Calculated properties

1. tetragonal KLi3Au2 (#129): DFT (r2SCAN) ΔE_f -0.35 eV/atom
2. rhombohedral NaTaTeS (#160): DFT (r2SCAN) ΔE_f -0.94 eV/atom
3. Tl3VO4 (Imm2): r2SCAN+rVV10 ΔE_f -1.69 eV/atom
4. Al2SnO(BO3)2 (R-3): r2SCAN+rVV10 ΔE_f -2.62 eV/atom